Calculated properties

## ordered In0.25Al0.75As in P-43m, no. 215, Ir-on-In substitution (Ir_In), an ordered alloy
DFT-r2SCAN results
remark: this charge state isn't settled
Ir–As nearest-neighbour bond length for charge 0: 2.43 Å
off-centre displacement of the Ir atom at charge 0: 0.01 Å
Ir–As nearest-neighbour bond length for charge -1: 2.45 Å
off-centre displacement of the Ir atom at charge -1: 0.00 Å